Simulation summary

r2SCAN meta-GGA run on monoclinic hafnium oxide (P2₁/c), Rh_{Hf}, total spin moment of 1 μB in the -2 charge state and 0 μB in the -3 charge state, with a metastable structure in the -3 charge state (remark: a lower electronic state was found; one vibration describes it poorly; such barriers missed their lab check, and real ones can be far lower) finished: classical capture barrier from the configuration-coordinate curves (electron capture at charge -2) = 0.24 eV, Marcus capture barrier (electron capture at charge -2) = 0.13 eV